{"compound": "AuCrS2", "space_group": "P2/c", "method": "GGA-PBEsol", "remark": "not the ground state", "VRH shear modulus G [GPa]": 33.67, "VRH Young's modulus [GPa]": 89.94, "maximum spin magnetic moment on a single atom [Bohr magnetons]": 2.708, "Poisson's ratio (Voigt–Reuss–Hill average)": 0.336, "polycrystalline longitudinal elastic wave velocity v_l [km/s]": 4.333, "transverse acoustic velocity v_T in polycrystalline form [km/s]": 2.154}
{"compound": "rubidium oxide", "space_group": "Pnma", "method": "r²SCAN", "VRH shear modulus G [GPa]": 10.59, "VRH Young's modulus [GPa]": 27.78, "Poisson's ratio (Voigt–Reuss–Hill average)": 0.311, "polycrystalline longitudinal elastic wave velocity v_l [km/s]": 2.987, "transverse acoustic velocity v_T in polycrystalline form [km/s]": 1.563}
{"compound": "MgZnC2N4", "space_group": "R-3m", "method": "PET-OMat-S (machine-learned potential)", "VRH shear modulus G [GPa]": 29.51, "VRH Young's modulus [GPa]": 80.22, "elastic tensor component C11 [GPa]": 127.0, "elastic tensor component C12 [GPa]": 45.13, "elastic tensor component C13 [GPa]": 62.90, "elastic tensor component C33 [GPa]": 354.1}
{"compound": "FeCoNi2", "space_group": "Pmmm", "method": "SevenNet-l3i5 (machine-learned potential)", "VRH shear modulus G [GPa]": 83.62, "VRH Young's modulus [GPa]": 219.3, "Poisson's ratio (Voigt–Reuss–Hill average)": 0.311, "polycrystalline longitudinal elastic wave velocity v_l [km/s]": 5.907, "transverse acoustic velocity v_T in polycrystalline form [km/s]": 3.092, "elastic-constant Debye temperature T_D [K]": 462.7}
{"compound": "LiPrS2", "space_group": "R-3m", "method": "MACE-MPA-0 (machine-learned potential)", "VRH shear modulus G [GPa]": 20.76, "VRH Young's modulus [GPa]": 53.55, "elastic tensor component C11 [GPa]": 93.06, "elastic tensor component C12 [GPa]": 33.34, "elastic tensor component C13 [GPa]": 20.41, "elastic tensor component C33 [GPa]": 60.67}
{"compound": "Hf2VGe2", "space_group": "P4/mbm", "method": "PET-OMat-S (machine-learned potential)", "VRH shear modulus G [GPa]": 85.99, "VRH Young's modulus [GPa]": 215.5, "elastic tensor component C11 [GPa]": 236.9, "elastic tensor component C12 [GPa]": 125.5, "elastic tensor component C13 [GPa]": 87.68, "elastic tensor component C33 [GPa]": 235.6}
{"compound": "BeCdHgSe3", "space_group": "P3m1", "method": "MACE-MPA-0 (machine-learned potential)", "VRH shear modulus G [GPa]": 15.17, "VRH Young's modulus [GPa]": 41.34, "elastic tensor component C11 [GPa]": 67.70, "elastic tensor component C12 [GPa]": 40.68, "elastic tensor component C13 [GPa]": 34.34, "elastic tensor component C33 [GPa]": 102.7}
{"compound": "LuGaO3", "space_group": "Imma", "method": "GGA-PBEsol", "VRH shear modulus G [GPa]": 53.85, "VRH Young's modulus [GPa]": 147.2, "Poisson's ratio (Voigt–Reuss–Hill average)": 0.367, "polycrystalline longitudinal elastic wave velocity v_l [km/s]": 5.348, "transverse acoustic velocity v_T in polycrystalline form [km/s]": 2.453}
{"compound": "ScB4Sb5", "space_group": "I-4", "method": "PET-MAD-S 1.6+D3(BJ) (machine-learned potential)", "VRH shear modulus G [GPa]": 22.39, "VRH Young's modulus [GPa]": 61.18, "elastic tensor component C11 [GPa]": 85.64, "elastic tensor component C12 [GPa]": 66.52, "elastic tensor component C13 [GPa]": 65.14, "elastic tensor component C33 [GPa]": 136.9}
{"compound": "In2Al5P4As3", "space_group": "R3m", "method": "PET-MAD-S 1.6 (machine-learned potential)", "VRH shear modulus G [GPa]": 37.62, "VRH Young's modulus [GPa]": 95.73, "elastic tensor component C11 [GPa]": 125.8, "elastic tensor component C12 [GPa]": 44.86, "elastic tensor component C13 [GPa]": 36.74, "elastic tensor component C33 [GPa]": 143.1}
{"compound": "Cd2Sn2PSb3", "space_group": "C2", "method": "MACE-MPA-0+D3(BJ) (machine-learned potential)", "VRH shear modulus G [GPa]": 10.32, "VRH Young's modulus [GPa]": 28.65, "Poisson's ratio (Voigt–Reuss–Hill average)": 0.389, "polycrystalline longitudinal elastic wave velocity v_l [km/s]": 3.176, "transverse acoustic velocity v_T in polycrystalline form [km/s]": 1.355, "elastic-constant Debye temperature T_D [K]": 144.1}
{"compound": "CaCd2AsSb", "space_group": "P3m1", "system": "cell parameters taken from CaMg2AsSb", "method": "GGA-PBEsol", "VRH shear modulus G [GPa]": 25.75, "VRH Young's modulus [GPa]": 66.43, "elastic tensor component C11 [GPa]": 96.55, "elastic tensor component C12 [GPa]": 39.67, "elastic tensor component C13 [GPa]": 31.08, "elastic tensor component C33 [GPa]": 80.70}
{"compound": "MgSb2O6", "space_group": "P-31m", "method": "GGA-PBEsol", "VRH shear modulus G [GPa]": 64.70, "VRH Young's modulus [GPa]": 165.2, "elastic tensor component C11 [GPa]": 284.2, "elastic tensor component C12 [GPa]": 126.2, "elastic tensor component C13 [GPa]": 60.90}
{"compound": "MgSbTe2Br", "space_group": "C2/m", "system": "cell parameters taken from MgSbTe2I", "method": "GGA-PBEsol", "VRH shear modulus G [GPa]": 11.79, "VRH Young's modulus [GPa]": 29.07, "Poisson's ratio (Voigt–Reuss–Hill average)": 0.233, "polycrystalline longitudinal elastic wave velocity v_l [km/s]": 2.590, "transverse acoustic velocity v_T in polycrystalline form [km/s]": 1.528}
{"compound": "Cu4Hg2SnGeSe8", "space_group": "Amm2", "method": "MACE-MPA-0 (machine-learned potential)", "VRH shear modulus G [GPa]": 18.03, "VRH Young's modulus [GPa]": 48.44, "Poisson's ratio (Voigt–Reuss–Hill average)": 0.343, "polycrystalline longitudinal elastic wave velocity v_l [km/s]": 3.494, "transverse acoustic velocity v_T in polycrystalline form [km/s]": 1.708, "elastic-constant Debye temperature T_D [K]": 195.8}
{"compound": "Pb3Sn3S2Se4", "space_group": "P-3m1", "method": "r²SCAN", "VRH shear modulus G [GPa]": 30.68, "VRH Young's modulus [GPa]": 77.30, "elastic tensor component C11 [GPa]": 92.11, "elastic tensor component C12 [GPa]": 27.19, "elastic tensor component C13 [GPa]": 41.24, "elastic tensor component C33 [GPa]": 78.91}